Computed values

Calculations on Pd3Si (Pm-3m, no. 221) (lattice parameters set to Ni3Si values) with DFT-HSE06 yield an incompressibility of 769 GPa.
With PET-OMat-S (machine-learned potential), we obtain for Pb3STe2 (Immm, no. 71) an incompressibility of 43 GPa.
With DFT (LDA), we obtain for Ga4As3Sb (P-43m, no. 215) an incompressibility of 69 GPa.
With SevenNet-l3i5 (machine-learned potential), we obtain for Y4CGa2 (I4/mmm, no. 139) (remark: doubtful: it relaxed to a cell whose proportions differ from the given one's by over 8%) an incompressibility of 68 GPa.
Calculations on LuRu (Pm-3m) (on the lattice of ScRu) with DFT-r2SCAN yield an incompressibility of 213 GPa.
With r2SCAN+D3(BJ), we obtain for C18H14N2O2Se2 (P2_1/c, no. 14) an incompressibility of 15 GPa.
Calculations on Sc2AlCo3 (R-3m, no. 166) (lattice parameters set to Sc2FeCo3 values) with SevenNet-l3i5 (machine-learned potential) yield an incompressibility of 156 GPa.
With PET-OMat-S (machine-learned potential), we obtain for Sc5Ag4Sn (P4/mmm, no. 123) an incompressibility of 75 GPa.
With DFT-r2SCAN, we obtain for NbMnAl (P6_3/mmc, no. 194) (remark: doubtful) an incompressibility of 125 GPa.
Calculations on Ba3V2O6 (I4/mmm, no. 139) with MACE-MPA-0 (machine-learned potential) yield an incompressibility of 78 GPa.
Calculations on Zr2Ni3Si4 (P-3m1, no. 164) with MACE-MPA-0 (machine-learned potential) yield an incompressibility of 125 GPa.
Calculations on Ni7Pb (Fm-3m, no. 225) with PET-OMat-S (machine-learned potential) yield an incompressibility of 167 GPa.